First-principles data

At the PET-OMat-S (machine-learned potential) level, ScVF6 (Fm-3m) shows a G_Hill of 42.67 GPa, a Hill Young's modulus E_H of 111.5 GPa, a largest normal-mode wavenumber at the simulation cell's Brillouin-zone center of 636.4 cm-1, a Poisson's ratio ν_H in the Hill approximation of 0.307, a polycrystalline longitudinal sound velocity of 7.510 km/s and an isotropic aggregate V_S of 3.966 km/s.
At the GGA-PBEsol level, La2S2Te (Immm) shows a G_Hill of 13.35 GPa, a Hill Young's modulus E_H of 36.61 GPa, a Poisson's ratio ν_H in the Hill approximation of 0.371, a polycrystalline longitudinal sound velocity of 3.813 km/s and an isotropic aggregate V_S of 1.725 km/s.
According to GGA-PBEsol, SnSi11 (Pmm2) has a G_Hill of 54.60 GPa, a Hill Young's modulus E_H of 135.4 GPa, a Poisson's ratio ν_H in the Hill approximation of 0.240, a Vickers hardness H_V from an empirical formula of 8.245 GPa, a polycrystalline longitudinal sound velocity of 7.537 km/s and an isotropic aggregate V_S of 4.408 km/s.
According to DFT-LDA, TeSe5 (C2) has a G_Hill of 24.14 GPa, a Hill Young's modulus E_H of 60.18 GPa, a largest normal-mode wavenumber at the simulation cell's Brillouin-zone center of 203.3 cm-1, an alloy formation energy referenced to the P3121 phases of tellurium and selenium of 0.442 meV/atom, a Poisson's ratio ν_H in the Hill approximation of 0.246 and a polycrystalline longitudinal sound velocity of 3.474 km/s.
According to PET-OMAD-S (machine-learned potential), CaMgAl4 (F-43m) has a G_Hill of 20.94 GPa, a Hill Young's modulus E_H of 55.84 GPa, an elastic stiffness constant C11 of 85.31 GPa, an elastic stiffness constant C12 of 41.15 GPa, an elastic stiffness constant C44 of 20.21 GPa and a Poisson's ratio ν_H in the Hill approximation of 0.333.
According to SevenNet-l3i5 (machine-learned potential), Zr2CSb (P6_3/mmc) has a G_Hill of 48.84 GPa, a Hill Young's modulus E_H of 130.9 GPa, an elastic stiffness constant C11 of 203.5 GPa, an elastic stiffness constant C12 of 98.13 GPa, an elastic stiffness constant C13 of 107.1 GPa and an elastic stiffness constant C33 of 200.2 GPa.
According to SevenNet-0 (machine-learned potential), Y5Ag (P4/mmm) has a G_Hill of 7.78 GPa, a Hill Young's modulus E_H of 22.17 GPa, an elastic stiffness constant C11 of 62.42 GPa, an elastic stiffness constant C12 of 45.39 GPa, an elastic stiffness constant C13 of 41.02 GPa and an elastic stiffness constant C33 of 60.74 GPa.
At the MACE-MPA-0 (machine-learned potential) level, FeNiCu2 (I-4m2) shows a G_Hill of 70.92 GPa, a Hill Young's modulus E_H of 186.7 GPa, an elastic stiffness constant C11 of 212.1 GPa, an elastic stiffness constant C12 of 134.2 GPa, an elastic stiffness constant C13 of 149.3 GPa and an elastic stiffness constant C33 of 239.5 GPa.
According to rVV10, Ag2ZrCl6 (R-3) has a G_Hill of 6.45 GPa, a Hill Young's modulus E_H of 17.74 GPa, an elastic stiffness constant C11 of 33.19 GPa, an elastic stiffness constant C12 of 22.54 GPa and an elastic stiffness constant C13 of 16.97 GPa.
According to PET-OMAD-S (machine-learned potential), AgAl7 (P4/mmm) has a G_Hill of 32.14 GPa, a Hill Young's modulus E_H of 85.47 GPa, an elastic stiffness constant C11 of 119.9 GPa, an elastic stiffness constant C12 of 65.27 GPa, an elastic stiffness constant C13 of 65.10 GPa and an elastic stiffness constant C33 of 122.6 GPa.
According to r²SCAN, ordered Zr0.75Ti0.25S2 (R-3m) has a G_Hill of 31.00 GPa, a Hill Young's modulus E_H of 76.13 GPa, a largest normal-mode wavenumber at the simulation cell's Brillouin-zone center of 343.5 cm-1, a ΔH_mix relative to TiS2 (Fd-3m) and ZrS2 (Fd-3m) of 10.46 meV/atom, a Poisson's ratio ν_H in the Hill approximation of 0.228 and a polycrystalline longitudinal sound velocity of 5.009 km/s.
At the PET-MAD-S 1.6 (machine-learned potential) level, ordered W2.5Mo0.5Si (P-4m2) shows a G_Hill of 151.9 GPa, a Hill Young's modulus E_H of 378.0 GPa, an elastic stiffness constant C11 of 503.3 GPa, an elastic stiffness constant C12 of 117.1 GPa, an elastic stiffness constant C13 of 119.7 GPa and an elastic stiffness constant C33 of 494.4 GPa.